{"formula": "HfZr6In", "sg": "Amm2, No. 38", "xc": "HSE06", "computed bandgap energy [eV]": 0.00}